At the a search for hops corrected in HSE06 (with a learned potential, which alone relaxed some or all structures) level, CaMnAlO4 in Pnma (ion: Ca, by: vacancy, directions: 1) shows a HSE06 migration energy for vacancy-mediated Ca diffusion along the most favorable pathway of 0.53 eV.